{"compound": "Al₅W₂N₇", "space_group": "P6̄m2", "system": "on the lattice of W2Mo5N7", "method": "SCAN", "density of states within about 0.4 eV of the Fermi level [states/eV per atom]": 0.094}